{"formula": "TaYPbO6", "sg": "P21/c, monoclinic", "xc": "DFT (r2SCAN)", "mass per unit volume [g cm⁻³]": 8.22, "formation energy ΔE_cp relative to the most competing phases [meV atom⁻¹]": 43, "E_coh per atom [eV/atom]": 6.20}
{"formula": "rock-salt HfC", "sg": "Fm-3m", "xc": "r2SCAN+rVV10", "mass per unit volume [g cm⁻³]": 12.74, "formation energy ΔE_cp relative to the most competing phases [meV atom⁻¹]": -85, "E_coh per atom [eV/atom]": 8.32, "density of states at the Fermi energy [per eV per atom]": 0.12, "measured": "density 12.67 g/cm³ (rock salt, theoretical density), cohesive energy 1510 kJ/mol (B1)"}
{"formula": "V2TiC", "sg": "P4/nmm, tetragonal", "xc": "DFT (r2SCAN)", "mass per unit volume [g cm⁻³]": 5.49, "formation energy ΔE_cp relative to the most competing phases [meV atom⁻¹]": 29, "E_coh per atom [eV/atom]": 5.90, "density of states at the Fermi energy [per eV per atom]": 0.67}
{"formula": "FeB (iron monoboride)", "sg": "I41/amd, tetragonal", "xc": "DFT (r2SCAN)", "mass per unit volume [g cm⁻³]": 6.78, "formation energy ΔE_cp relative to the most competing phases [meV atom⁻¹]": 8, "E_coh per atom [eV/atom]": 5.69, "density of states at the Fermi energy [per eV per atom]": 0.42, "measured": "FeB (Pnma): density 6.75 g/cm³"}